| Formula | System | Theory | Remark | Result |
|---|---|---|---|---|
| Hf(OtBu)4 adsorbed on β-Si3N4(0001) with 6.0 F and 6.0 NH per nm² | coverage 0.67 per nm², intact | rev-vdW-DF2//r2SCAN+rVV10 | not checked against measurements | Ead (negative values indicate attraction to the surface) -0.66 eV |
| Al(Me-amd)(CH3)2 adsorbed on Ru(10-11) | Me-amd: N,N'-dimethylacetamidinate | r2SCAN+rVV10//rev-vdW-DF2 | the same calculation in rev-vdW-DF2 missed its lab check; some starts fell apart, so it may be short-lived | adsorption energy, with more negative values meaning stronger binding -3.62 eV; energy of formation from Al(s), CH4(g), NH3(g) and H2(g) 1.64 eV |
| GaCl-adsorbed α-cristobalite SiO2 (101) surface, 4.9 single silanol groups/nm² | undissociated, 0.61 molecules/nm² | HSE06-D3//r2SCAN+rVV10 | the same calculation in r2SCAN+rVV10 missed its lab check | Ead (negative values indicate attraction to the surface) -0.76 eV |
| H2O on Si(100)(2×1) with a single NH2 and a single H on each dimer, the NH2 groups aligned on one side of the row | undissociated, 0.85 molecules/nm² | r2SCAN+rVV10 | not checked against measurements | Ead (negative values indicate attraction to the surface) -0.55 eV |
| atomic Cl coadsorbed with 5.8 preadsorbed CO per nm² on Ir(111) | A = 1.03 nm² | rev-vdW-DF2 | this method missed its lab check on clean surfaces | adsorption energy, with more negative values meaning stronger binding -3.06 eV; adsorption energy relative to that on the clean surface (positive = destabilized) 0.16 eV |
| H2O adsorbed on the Mo(321) surface | - | optB88-vdW//rev-vdW-DF2 | the same calculation in rev-vdW-DF2 missed its lab check | adsorption energy, with more negative values meaning stronger binding -0.85 eV |
| ZrCl4 on amorphous HfO2 with fluorine at 6.7 per nm² | undissociated, 0.84 molecules/nm² | rev-vdW-DF2//r2SCAN+rVV10 | not checked against measurements; one small patch, and a learned potential made the glass; the surface is metastable, as it has a lower form; a bond of the surface opens | Ead (negative values indicate attraction to the surface) -1.75 eV |
| CH3CHNH adsorbed on the Rh(111) surface | - | rev-vdW-DF2 | this method missed its lab check | adsorption energy, with more negative values meaning stronger binding -1.63 eV; formation energy w.r.t. CH4(g) + NH3(g) + H2(g) 1.10 eV |
| Hf(NEtMe)4 adsorbed on hydroxylated α-Al2O3(0001), with 15.3 bridging OH per nm² | undissociated, 0.73 molecules/nm² | rev-vdW-DF2//r2SCAN+rVV10 | not checked against measurements | Ead (negative values indicate attraction to the surface) -0.92 eV |
| Si(nPr)(OMe)3 adsorbed on TiN(111), with a full layer of O in the places of the next N | undissociated, 0.68 molecules/nm² | rev-vdW-DF2 | not checked against measurements; an idealized termination; a bond of the surface opens | Ead (negative values indicate attraction to the surface) -1.42 eV |
| atomic H adsorbed on AlN(10-10), with one OH on each top Al and one H on each top N | adsorbate density 1.08 nm^-2 | ωB97M-V//r2SCAN+rVV10 | not checked against measurements; the surface is metastable, as it has a lower form | Ead (negative values indicate attraction to the surface) 0.02 eV; adsorption energy relative to ½ H2 2.37 eV |
| SiMe3(NHSiMe3) adsorbed on amorphous InGaZnO4 with 6.9 OH per nm² | undissociated, 0.86 molecules/nm² | HSE06-D3//r2SCAN+rVV10 | not checked against measurements; one small patch, and a learned potential made the glass; the surface is metastable, as it has a lower form | Ead (negative values indicate attraction to the surface) -1.47 eV |
| Co(acac)2 adsorbed on Si-terminated CoSi2(111) | acac: acetylacetonate | rev-vdW-DF2 | this method missed its lab check | adsorption energy, with more negative values meaning stronger binding -1.98 eV; energy of formation from Co(s), CH4(g), H2O(g) and H2(g) 9.40 eV |
| CO on the (101) face of fluorinated anatase TiO2 with 5.2 terminal F and 5.2 bridging F per nm² | undissociated, 0.86 molecules/nm² | RPBE-D3//r2SCAN+rVV10 | not checked against measurements | Ead (negative values indicate attraction to the surface) -0.14 eV |
| SiMe3Cl adsorbed on a free monolayer of MoS2, with one top S in 16 missing | undissociated, 0.72 molecules/nm² | r2SCAN+rVV10 | not checked against measurements | Ead (negative values indicate attraction to the surface) -0.44 eV |
| NiCp(NO) adsorbed on Si-terminated NiSi2(111) | - | RPBE//rev-vdW-DF2 | the same calculation in rev-vdW-DF2 missed its lab check | adsorption energy, with more negative values meaning stronger binding -0.19 eV; formation energy referenced to solid Ni and gas-phase CH4, NH3, H2O and H2 9.40 eV |